HSE06 hybrid DFT predicts that a Si dangling bond (backed by three C) with added O near the interface of nitrided SiO2 on the polar faces of 4H-SiC (Si-face 4H-SiC(0001)/nitrided SiO<sub>2</sub> interface 1, 0.7 Å on the 4H-SiC side) (remark: one site in one model; the site was built around H, so may be tight; a lower structure may be missing; the passivant also bonds to other atoms; not checked against measurements) has a binding energy (positive if bound) relative to a free O atom (charge -1 before and after) of 7.88 eV, a binding energy (positive if bound) relative to a free O atom (Fermi level at the VBM of 4H-SiC) of 3.51 eV, a binding energy (positive if bound) relative to a free O atom (Fermi level at mid-gap of 4H-SiC) of 6.61 eV and a binding energy (positive if bound) relative to a free O atom (Fermi level at the CBM of 4H-SiC) of 7.88 eV.